Compound & Symmetry & Case & Theory & Remark & Result \\
\hline
α-aluminium oxide & - & pair made of an Y-on-Al substitution and a C-on-O substitution (Y_Al–C_O), charge +1, spin 1/2, about C1 symmetry, nucleus: O with 4 Al at 1.84 to 1.99 Å, 2.49 Å from the atom with the most spin & r2SCAN on HSE06 geometries & a lower, rearranged state exists & quadrupole coupling eQVzz/h of ¹⁷O 2.39 MHz; net spin on the atom (in its Voronoi cell) 0.062 electrons \\
antiferrodistortive strontium titanium oxide & - & Zn-on-Ti substitution (Zn_Ti), charge -1, spin 1/2, about C1 symmetry, nucleus: O with 2 Ti at 1.98 to 2.10 Å and 3 Sr at 2.70 to 2.80 Å, 2.34 Å from the atom with the most spin & r2SCAN on HSE06 geometries & this charge is never the stable one; some of the distortion may be the host's own & quadrupole coupling eQVzz/h of ¹⁷O -6.06 MHz; net spin on the atom (in its Voronoi cell) 0.386 electrons \\
β-gallia & - & pair made of an O vacancy and a Ca-on-Ga substitution (V_O–Ca_Ga), charge +2, spin 1/2, on the Ga site with 4 O at a mean 1.84 Å and the O site with 3 Ga at a mean 1.91 Å, about C1 symmetry, nucleus: O with 3 Ga at 1.85 to 1.99 Å, 2.58 Å from the atom with the most spin & r2SCAN on HSE06 geometries & - & quadrupole coupling eQVzz/h of ¹⁷O 2.78 MHz; net spin on the atom (in its Voronoi cell) 0.153 electrons \\
alpha-quartz SiO2 & P3221 & Sn on Si's site next to interstitial Na, charge 0, spin 1/2, about C1 symmetry, nucleus: O with 1 Si at 1.59 Å, 1 Sn at 2.03 Å and 1 Na at 2.34 Å, 2.03 Å from the atom with the most spin & r2SCAN on HSE06 geometries & - & quadrupole coupling eQVzz/h of ¹⁷O -4.34 MHz; net spin on the atom (in its Voronoi cell) 0.020 electrons \\
rutile SnO2 & P42/mnm & Mo on Sn's site, charge 0, spin 1, about C2h symmetry, nucleus: O with 2 Sn at 2.05 to 2.06 Å and 1 Mo at 2.06 Å, 2.06 Å from the atom with the most spin, mean of 2 alike & r2SCAN on HSE06 geometries & - & quadrupole coupling eQVzz/h of ¹⁷O 5.35 MHz; net spin on the atom (in its Voronoi cell) 0.067 electrons \\
monoclinic ZrO2 & P21/c & C on O's site next to Hf on Zr's site, charge +3, spin 1/2, on the O site with 3 Zr at a mean 2.09 Å, about C1 symmetry, nucleus: O with 1 C at 1.39 Å and 3 Zr at 2.21 to 2.63 Å, 1.39 Å from the atom with the most spin & r2SCAN on HSE06 geometries & - & quadrupole coupling eQVzz/h of ¹⁷O -7.78 MHz; net spin on the atom (in its Voronoi cell) 0.091 electrons \\
zircon (ZrSiO₄) & - & pair made of an Al-on-Si substitution and an Al-on-Si substitution (Al_Si–Al_Si), charge -1, spin 1/2, about Cs symmetry, nucleus: O with 1 Si at 1.63 Å and 2 Zr at 2.13 to 2.32 Å, 2.79 Å from the atom with the most spin, mean of 2 alike & r2SCAN on HSE06 geometries & this charge is never the stable one; the sign means little, as η is near 1 & quadrupole coupling eQVzz/h of ¹⁷O 2.47 MHz \\
rutile (titania) & - & Mo-on-Ti substitution (Mo_Ti), charge -1, spin 3/2, about D2h symmetry, nucleus: O with 2 Ti at 1.91 Å and 1 Mo at 2.05 Å, 2.05 Å from the atom with the most spin, mean of 2 alike & r2SCAN on HSE06 geometries & - & quadrupole coupling eQVzz/h of ¹⁷O -1.49 MHz; net spin on the atom (in its Voronoi cell) 0.046 electrons \\
ZnO (zinc(II) oxide) & - & pair made of a Na-on-Zn substitution and an Ag-on-Zn substitution (Na_Zn–Ag_Zn), charge -1, spin 1/2, about Cs symmetry, nucleus: O with 3 Zn at 1.94 to 1.95 Å and 1 Ag at 2.26 Å, 2.26 Å from the atom with the most spin, mean of 2 alike & DD-PBE0 on HSE06 geometries & sensitive to the k-mesh; the sign means little, as η is near 1 & quadrupole coupling eQVzz/h of ¹⁷O -0.98 MHz \\
ferroelectric orthorhombic hafnium dioxide & - & pair made of interstitial O and a Zr-on-Hf substitution (Oᵢ–Zr_Hf), charge +1, spin 1/2, about C1 symmetry, nucleus: O with 3 Hf at 2.06 to 2.15 Å, 2.54 Å from the atom with the most spin & r2SCAN on HSE06 geometries & this charge is never the stable one; the electron may be partly the host's own & quadrupole coupling eQVzz/h of ¹⁷O 2.37 MHz; net spin on the atom (in its Voronoi cell) 0.047 electrons \\
ordered Hf₀.₅Zr₀.₅O₂ & #7 & pair made of a Sr-on-Hf substitution and a C-on-O substitution (Sr_Hf–C_O), polar orthorhombic phase, Hf and Zr in alternate (001) planes, charge -1, spin 1/2, on the O site with 2 Hf and 1 Zr at a mean 2.11 Å, about C1 symmetry, nucleus: O with 1 C at 1.45 Å, 2 Zr at 2.27 to 2.28 Å and 2 Hf at 2.28 to 2.60 Å, 1.45 Å from the atom with the most spin & r2SCAN on HSE06 geometries & - & quadrupole coupling eQVzz/h of ¹⁷O -6.99 MHz; net spin on the atom (in its Voronoi cell) 0.087 electrons \\
MgO (magnesia) & - & pair made of a Ti-on-Mg substitution and a F-on-O substitution (Ti_Mg–F_O), charge +1, spin 1, about C4v symmetry, nucleus: O with 6 Mg at 2.08 to 2.15 Å, 3.62 Å from the atom with the most spin, mean of 4 alike & r2SCAN on HSE06 geometries & - & quadrupole coupling eQVzz/h of ¹⁷O 0.35 MHz; net spin on the atom (in its Voronoi cell) 0.002 electrons \\
cubic yttrium(III) oxide & - & pair made of a Ca-on-Y substitution and a Ca-on-Y substitution (Ca_Y–Ca_Y), charge -1, spin 1/2, on the Y site with 6 O at a mean 2.28 Å and the Y site with 6 O at a mean 2.28 Å, about C1 symmetry, nucleus: O with 3 Y at 2.25 to 2.28 Å and 1 Ca at 2.31 Å, 2.93 Å from the atom with the most spin & r2SCAN on HSE06 geometries & this charge is never the stable one & quadrupole coupling eQVzz/h of ¹⁷O -1.09 MHz; net spin on the atom (in its Voronoi cell) 0.075 electrons \\
zircon-type hafnium orthosilicate & - & vanadium-on-Hf substitution, charge -1, spin 1, about Cs symmetry, nucleus: O with 1 Si at 1.62 Å, 1 V at 2.01 Å and 1 Hf at 2.20 Å, 2.01 Å from the atom with the most spin & r2SCAN on HSE06 geometries & - & quadrupole coupling eQVzz/h of ¹⁷O 2.91 MHz; net spin on the atom (in its Voronoi cell) 0.031 electrons \\
hexagonal La2O3 & P-3m1 & Ti on La's site, charge +2, spin 1/2, about Cs symmetry, nucleus: O with 5 La at 2.67 to 2.81 Å and 4 O at 2.96 to 2.97 Å, with the most spin & r2SCAN on HSE06 geometries & - & quadrupole coupling eQVzz/h of ¹⁷O -14.4 MHz; net spin on the atom (in its Voronoi cell) 0.808 electrons \\